Computed values

NiPtFe6 [I4/mmm] | MS-B86bl | magnetization M 2.16 μ_B/atom
ReNb2Te6 [C2/m] | r²SCAN+D3(BJ) | DOS near E_F (about ±0.2 eV) 0.340 states/eV per atom
BiBaS3 [Pm-3m] | HSE | formation energy per atom -0.86 eV/atom
AlWSe4 [Cmmm] | BEEF-vdW (remark: without LO-TO splitting) | ω_max(Γ) 341 cm^-1
SnGe4Si7 [P3m1], -1.5% isotropic strain within the (0001) plane | r²SCAN | cell volume per atom 21.5 A^3/atom
LiGeNO [Pmmn] | r²SCAN | theoretical energy gap 2.55 eV
HI3 [P21/m], at 1.5 GPa | HSE06+D3 | theoretical energy gap 1.39 eV
ZrLaN2 [P4/mmm] | rMS-RPBEl | cell volume per atom 15.2 A^3/atom
Ga2Mg5Sr [Immm] | PET-OMAD-S (machine-learned potential) (remark: without LO-TO splitting) | ω_max(Γ) 267 cm^-1
Co3Rh2 [Fmmm] | WC | magnetization M 1.25 μ_B/atom
V3Ga3Al2 [Pmmm] | PET-OMAD-S (machine-learned potential) | bulk modulus 135 GPa
WNbGe2Si2 [C2/m], at 10 GPa | LDA | DOS near E_F (about ±0.2 eV) 0.250 states/eV per atom